Calculated properties

According to GW (G₀W₀@r2SCAN), rhombohedral GaAsO3 (R-3) (start: r²SCAN) has a calculated energy gap of 5.97 eV.